Calculated properties

Task: estimate the r2SCAN result for a (0 1 0)-oriented surface of Mg1 O2 Zn1 in Cm (6.5 Å film).
Answer: VBM depth below vacuum 5.8 eV

Q: What does r2SCAN give for a (1 0 0)-oriented surface of O4 P1 Sc1 in I-4 (5.7 Å film)?
A: The VBM depth below vacuum is 8.1 eV.

Task: estimate the LDA result for an ultrathin sheet of Bi1 Ge1 Sb1 Te4 in R3m (1 layer) (remark: doubtful).
Answer: VBM depth below vacuum 4.8 eV

Q: What does PBE+D3(BJ) give for an ultrathin sheet of Bi1 Sb1 Te3 in R-3m (1 layer)?
A: The VBM depth below vacuum is 5.1 eV.

Task: estimate the LDA result for a (11-20)-oriented surface of In2 N1 P1 in P3m1 (9.7 Å film).
Answer: VBM depth below vacuum 5.3 eV

Q: What does PBE0@PBE give for an ultrathin sheet of Ir1 S4 Ta1 in Pmn21 (2 layers) (remark: doubtful: the step to a band edge, which was taken from another method's bands, may not hold here)?
A: The VBM depth below vacuum is 6.5 eV.

Task: estimate the r2SCAN result for a (11-20)-oriented surface of Cd1 N1 Sb1 Si1 in P3m1 (9.8 Å film).
Answer: VBM depth below vacuum 4.9 eV

Q: What does LDA give for a (0 0 1)-oriented surface of B1 MgO (8.3 Å film)?
A: The VBM depth below vacuum is 5.5 eV.
As measured, MgO (Fm-3m) has an ionisation energy of 6.7 eV (MIES).

Q: What does PBEsol give for a (11-20)-oriented surface of C1 Ge1 Si2 in P3m1 (7.0 Å film)?
A: The VBM depth below vacuum is 4.9 eV.

Task: estimate the LDA result for a (11-20)-oriented surface of Cd1 Hg1 Se1 Te1 in P3m1 (6.8 Å film).
Answer: VBM depth below vacuum 5.7 eV

Q: What does LDA give for an ultrathin sheet of Mo2 Se6 W1 in Cm (2 layers) (remark: doubtful)?
A: The VBM depth below vacuum is 5.3 eV.

Task: estimate the RPBE result for a (11-20)-oriented surface of Ge1 Si1 Sn2 in R3m (4.3 Å film, hydrogen-capped).
Answer: VBM depth below vacuum 4.8 eV

Task: estimate the LDA result for a (0 1 0)-oriented surface of As2 In3 P1 in Imm2 (6.3 Å film).
Answer: VBM depth below vacuum 5.2 eV

Q: What does HSE06@PBE give for a (0 1 0)-oriented surface of As1 Ga3 P2 in Imm2 (17.8 Å film)?
A: The VBM depth below vacuum is 5.5 eV.

Task: estimate the PBE result for a (1 0 0)-oriented surface of Ag1 F2 Li1 in Pmn21 (7.8 Å film).
Answer: VBM depth below vacuum 6.0 eV

Q: What does PBE0@PBE give for an ultrathin sheet of Ag1 N1 O2 in Imm2 (3 layers)?
A: The VBM depth below vacuum is 7.8 eV.